First-principles data

[DFT-HSE06] monoclinic HfO2 (space group P21/c), Sr on Hf's site, net spin 1 μB at charge -1 and 0 μB at charge -2 (remark: one charge is never the lowest (negative U); the host also self-traps holes; from an extrapolated curve; such barriers missed their lab check, and real ones can be far lower): classical thermal barrier for hole capture from the 1D configuration-coordinate model, starting charge state -2 = 0.01 eV, Marcus-theory energy barrier to hole capture, initial charge -2 = 0.02 eV